HSE predicts that Co₄Zn₃Sn in I4/mmm has a density of electronic states g(E) within roughly 0.2 eV on either side of the Fermi level of 0.280 states/eV per atom, a G_H of 95.97 GPa, an E_VRH of 243.0 GPa, an elastic modulus C11 of 318.8 GPa, an elastic modulus C12 of 72.36 GPa and an elastic modulus C13 of 128.4 GPa.

PBEsol+D3(BJ) gives Ag₂BiSbS₂Cl₄ in Amm2 an average volume per atom of 21.9 Å³/atom.

DD-r2SCANH predicts that AsOF in P2₁ (initialized in the P21 phase) has a calculated smallest valence-to-conduction band gap at the same k-point of 7.194 eV.

r²SCAN gives coesite (silicon dioxide) in C2/c ((100) in-plane biaxial strain of +1%) an E_onset (α = 10 μm⁻¹) of 8.342 eV, a reflectance R at λ = 589 nm of 5.071 %, an index of refraction at 589 nm of 1.581, an optical extinction coefficient at a wavelength of 589 nm of 0.000, an index of refraction at 193 nm of 1.724 and an optical extinction coefficient at a wavelength of 193 nm of 0.000. Measurements on unstrained SiO2 (coesite, C2/c) find a refractive index of 1.595 (at 589 nm, mean index, natural mineral).

rev-vdW-DF2 predicts that A15 niobium metal has a density of electronic states g(E) within roughly 0.2 eV on either side of the Fermi level of 1.455 states/eV per atom.

SevenNet-l3i5+D3(BJ) (machine-learned potential) predicts that C₁₈H₁₅ClF₃NO in P1 has a frequency of the lowest Γ-point optical mode (negative values denote imaginary frequencies) of 37.10 cm-1.

rev-vdW-DF2 predicts that PbBi2S4 in R-3m has an effective mass of electrons of 0.21 mₑ.

SOGGA11-X gives Ag2ZnSnS4 in P-42c a calculated smallest valence-to-conduction band gap at the same k-point of 3.302 eV.

SCAN+rVV10 predicts that YInS₂ in R3̄m has an average volume per atom of 25.4 Å³/atom.

HSE06+D3(BJ) predicts that ZrHf2Se6 in P-31m has a calculated bandgap energy of 1.11 eV.

GGA-PBEsol predicts that RhCoZnAl in F4̄3m has an average volume per atom of 12.3 Å³/atom.

HISS predicts that WPd in P4/nmm has a density of electronic states g(E) within roughly 0.2 eV on either side of the Fermi level of 0.632 states/eV per atom and a Fermi-surface average of v_F of 4.168 10⁵ m/s.

PET-OMat-S (machine-learned potential) gives UNi₅Si₃ in P4/mmm an elastic modulus C44 of 105.0 GPa, an isotropic Poisson ratio (VRH) of 0.325, a longitudinal wave speed c_L in a polycrystal of 5.425 km/s, a transverse sound velocity v_t of the polycrystalline aggregate of 2.761 km/s and an elastic Debye temperature θ_D of 391.4 K.

HSE06+D3 gives C4H10N4O2 in P21/c a calculated smallest valence-to-conduction band gap at the same k-point of 5.904 eV and a hole effective mass m_h* harmonically averaged over directions of 4.991 mₑ.

GGA-PBEsol gives a 2D form of plutonium tribromide a ⟨d_NN⟩ of 2.900 Å, a distance between the outermost atomic planes of 4.402 Å, a lattice parameter along the a axis of 3.952 Å, a b of 8.974 Å and an average distance from the Br site to the atoms in its nearest-neighbour shell of 3.023 Å.

HSE gives Ba₂SnWS₆ in Pmn2₁ a calculated bandgap energy of 0.78 eV.

DFT-LDA predicts that AgNi₃Al₄ in P4/mmm has a density of electronic states g(E) within roughly 0.2 eV on either side of the Fermi level of 0.332 states/eV per atom.

GGA-PBEsol predicts that PbZn₅S₆ in P3m1 has a hole effective mass m_h* harmonically averaged over directions of 0.535 mₑ.

vdW-DF-cx gives Ag₂CuPS₄ in I4̄2m an average volume per atom of 20.0 Å³/atom.

HSE gives A-type yttrium(III) oxide a calculated bandgap energy of 5.75 eV. When Y2O3 (Ia-3) is measured, the band gap is 5.5 eV.

r²SCAN gives barium metaniobate in Pmma ((001) in-plane biaxial strain of +2.4%) a longest center-to-vertex distance in the Ba coordination polyhedron of 2.897 Å and a (001) out-of-plane strain of -1.682 %.

TASK predicts that Ga₇AlTe₃Se₅ in P3m1 has an effective mass of electrons of 0.59 mₑ.

MACE-MPA-0 (machine-learned potential) gives Ta₇Mo in Pmmm a ΔE_f of -0.04 eV atom⁻¹.

DFT-LDA gives P₄N₆O in Pnnm a calculated smallest valence-to-conduction band gap at the same k-point of 4.737 eV.